gas-phase abstraction ScCp2Cl + CH3 → ScCp2 + CH3Cl
functional: ωB97X-D3(BJ)
entropy change from separated reactants to the transition state on the doublet potential energy surface at 298 K and 1 bar: -140.7 J/(mol K)
ΔZPVE from the separated reactants to the doublet TS: 11.5 kJ/mol

gas-phase reaction Sc(N(CH3)2)3 + NH2 → Sc(CH3NCH2)(N(CH3)2)2 + NH3
functional: ωB97X-D3(BJ)
entropy change from separated reactants to the transition state on the doublet potential energy surface at 298 K and 1 bar: -144.5 J/(mol K)
ΔZPVE from the separated reactants to the doublet TS: 0.7 kJ/mol

bimolecular gas-phase exchange MoF5 + SiH2Cl2 → MoHF4 + SiHCl2F
functional: ωB97X-D3(BJ) (ωB97X-V for some structures)
entropy change from separated reactants to the transition state on the doublet potential energy surface at 298 K and 1 bar: -183.1 J/(mol K)
ΔZPVE from the separated reactants to the doublet TS: 5.3 kJ/mol

bimolecular gas-phase exchange Al(C2H5)(CH3)Cl + Zn(C2H5)2 → Al(C2H5)2Cl + Zn(C2H5)(CH3)
functional: ωB97X-D3(BJ)
activation entropy ΔS‡ at 298 K and 1 bar for the singlet pathway from isolated reactants: -199.3 J/(mol K)
ZPE correction to the singlet barrier height measured from the isolated reactants: 3.6 kJ/mol

reaction of W(NH2)2Br3 with NH3 to form W(NH2)3Br2 and HBr in the gas phase
functional: ωB97X-D3(BJ)
entropy change from separated reactants to the transition state on the doublet potential energy surface at 298 K and 1 bar: -150.9 J/(mol K)
ΔZPVE from the separated reactants to the doublet TS: -6.8 kJ/mol

the gas-phase protolysis GeCl3I + HI → GeCl2I2 + HCl
functional: ωB97X-D3(BJ)
activation entropy ΔS‡ at 298 K and 1 bar for the singlet pathway from isolated reactants: -140.1 J/(mol K)
ZPE correction to the singlet barrier height measured from the isolated reactants: -1.7 kJ/mol

the gas-phase protolysis InCp + CH3SH → In(CH3S) + CpH
functional: ωB97X-D3(BJ)
activation entropy ΔS‡ at 298 K and 1 bar for the singlet pathway from isolated reactants: -142.6 J/(mol K)
ZPE correction to the singlet barrier height measured from the isolated reactants: -6.8 kJ/mol

bimolecular gas-phase exchange HfI4 + GeH4 → HfHI3 + GeH3I
functional: ωB97X-D3(BJ)
activation entropy ΔS‡ at 298 K and 1 bar for the singlet pathway from isolated reactants: -144.6 J/(mol K)
ZPE correction to the singlet barrier height measured from the isolated reactants: 6.3 kJ/mol

gas-phase proton-transfer ligand exchange between SiH3N(CH3)2 and CH3CH2OH forming SiH2(N(CH3)2)(OCH2CH3) + H2
functional: ωB97X-D3(BJ)
activation entropy ΔS‡ at 298 K and 1 bar for the singlet pathway from isolated reactants: -176.9 J/(mol K)
ZPE correction to the singlet barrier height measured from the isolated reactants: -3.1 kJ/mol

the gas-phase oxidative addition Pt(CH3)2(CO)2 + CH3CH2I → Pt(C2H5)(CH3)2I(CO)2
functional: ωB97X-D3(BJ)
activation entropy ΔS‡ at 298 K and 1 bar for the singlet pathway from isolated reactants: -179.6 J/(mol K)
ZPE correction to the singlet barrier height measured from the isolated reactants: -0.8 kJ/mol

gas-phase reaction Hf(N(CH3)2)3Cp + HOSiH2OSiH2OH → Hf(OSiH2OSiH2OH)(N(CH3)2)2Cp + HN(CH3)2, path: direct proton transfer from the second OH; second reactant: a molecular model of a pair of neighbouring silanols; surface modeled: silica
functional: ωB97X-D3(BJ)
activation entropy ΔS‡ at 298 K and 1 bar for the singlet pathway from isolated reactants: -249.3 J/(mol K)
ZPE correction to the singlet barrier height measured from the isolated reactants: 12.1 kJ/mol

reaction of TiFI3 with HF to form TiF2I2 and HI in the gas phase
functional: ωB97X-D3(BJ)
activation entropy ΔS‡ at 298 K and 1 bar for the singlet pathway from isolated reactants: -130.3 J/(mol K)
ZPE correction to the singlet barrier height measured from the isolated reactants: -7.3 kJ/mol